We ran MACE-MPA-0 (machine-learned potential) on CrV3C4 (space group P4/mmm) and found that its G_VRH is 188.2 GPa, its Young's modulus E in the Hill approximation is 475.1 GPa, its second-order elastic constant C11 is 558.1 GPa, its second-order elastic constant C12 is 257.4 GPa, its second-order elastic constant C13 is 168.5 GPa and its second-order elastic constant C33 is 692.6 GPa.